First-principles data

Formula; Symmetry; Theory; Result
Ba8Bi5I; I-4, No. 82; r2SCAN+rVV10; "per-atom electron population of the occupied I(5p) states 5.7; DOS-weighted average of E − E_VBM over occupied I 5p states -4.45 eV"
Y5Pd2Al4; Pbam, No. 55; r2SCAN meta-GGA; "per-atom electron population of the occupied Y(4d) states 2.1; DOS-weighted average of E − EF over occupied Y 4d states -2.14 eV; per-atom electron population of the occupied Pd(4d) states 9.2; DOS-weighted average of E − EF over occupied Pd 4d states -3.77 eV; per-atom electron population of the occupied Al(3p) states 2.3; DOS-weighted average of E − EF over occupied Al 3p states -2.02 eV"